Simulation summary

a-InGaZnO$_{4}$ obtained at a quenching rate of 3 K ps⁻¹, Ga atom (neighbours O at 1.84, 1.85, 1.89 and 2.03 Å; nearest metal Ga at 2.73 Å; 1.61 Å from the defect) at an O vacancy (charge +1; the missing O was bonded to 1 In, 1 Ga and 1 Zn; nearest metals Ga at 1.6 Å, Zn at 1.8 Å, In at 2.0 Å, Zn at 3.4 Å and In at 3.4 Å) by r²SCAN (remark: a learned potential made the glass; this form is never the stable one in HSE06) -> s-like net spin within the atom's PAW radius 0.031 electrons, l = 1 projected spin population in the atom's PAW augmentation sphere 0.029 electrons, local d spin magnetization in the PAW sphere 0.008 electrons